With BEEF-vdW, we obtain for KSbTe2 (P4mm) a computed minimum direct band gap of 0.396 eV.
With rSCAN, we obtain for cristobalite-type BAsO4 (I-4) (-2.4% biaxial strain in the (110) plane) a computed minimum direct band gap of 5.754 eV.
Calculations on Al3NP2 (Imm2) (at 15 GPa) with DFT (r2SCAN) yield a computed minimum direct band gap of 0.288 eV.
With SCAN+rVV10, we obtain for ordered WS0.75Se1.25 (P3m1) a computed minimum direct band gap of 0.723 eV.